Simulation summary

LDA predicts that NiCaGeH (P4/nmm) ((100)-plane biaxial strain: +0.5%) has a density of states within about 0.2 eV of the Fermi level of 0.357 states/eV per atom.